Calculated properties

At the r2SCAN+U level, FePaV2O6 [P1, #1] shows an energy above hull of 132 meV/atom, a density of 6.86 g/cm³ and a formation energy with spin-orbit coupling of -2.695 eV/atom.

According to r²SCAN, Sr6Ga2N [P2_1/c, #14] has a field gradient Vzz (Ga) of -8.14 ×10²¹ V/m², a field gradient's asymmetry (Ga) of 0.16, a quadrupole coupling size (Ga) of 33.6 MHz, a highest NQR line (Ga) of 16.9 MHz, a field gradient Vzz (N) of -0.47 ×10²¹ V/m² and a field gradient's asymmetry (N) of 0.90.